Computed values

ωB97M-V//r2SCAN+rVV10 with a CCSD(T) cluster correction gives the reaction OH* + MeSO3H → O3SMe* + H2O (surface group's replacement) on α-cristobalite SiO2(101) with 4.9 single silanols per nm² (1.63 nm² cell) (remark: not checked against measurements) an Ea from the adsorbed state of 0.91 eV, a transition-state energy relative to the separated reactants of -0.08 eV and a reverse activation barrier measured from the adsorbed final state of 0.76 eV.
HSE06-D3(BJ)//r2SCAN+rVV10 with a ωB97M-V cluster correction gives the reaction BCl3(g) → BCl2* + Cl* (dissociative adsorption) at the two atoms of one dimer (bare Si and bare Si) on otherwise Cl-covered Si(001)-2×1 (2.36 nm² cell) (remark: r2SCAN+rVV10 missed its lab check on barriers; a barrierless path may exist) an activation energy Ea measured from the adsorbed state of 0.18 eV, a transition-state energy relative to the separated reactants of -0.19 eV, a barrier ΔE‡ to the back reaction of 2.14 eV and an effective barrier (largest climb from any state to a later one along the reaction path) of 0.18 eV.
optB88-vdW//r2SCAN+rVV10 predicts that the reaction C5H7O2* + H2O → Hacac + OH* at a full inhibitor layer of acetylacetone (enol) (bound by Hacac + NH2* → C5H7O2* + NH3; 3.4 per nm²) on a-Si3N4 with 4.3 NH2/nm² and 4.3 NH/nm² (surface cell area 1.16 nm²) (remark: r2SCAN+rVV10 missed its lab check on layers' densities and losses; a higher saddle may lie on the way; its edge-sharing tetrahedra may be unusually reactive; one patch of a glass that a learned potential made; the slab has a lower form) has an activation barrier relative to the adsorbed state of 0.95 eV and a transition-state energy relative to the separated reactants of 0.58 eV.
rev-vdW-DF2//r2SCAN+rVV10 predicts that the reaction SiH3CH3(g) → SiH2CH3* + H* (dissociative adsorption) at two bonded surface atoms (bare Ge and bare Ge) on otherwise H-covered Si(110) (1.25 nm² cell) (remark: r2SCAN+rVV10 missed its lab check on barriers) has an Ea from the adsorbed state of 0.80 eV, a transition-state energy relative to the separated reactants of 0.40 eV, a ΔE‡_rev of 1.87 eV and an overall reaction barrier, maximum energy rise from any state to a subsequent state of 0.80 eV.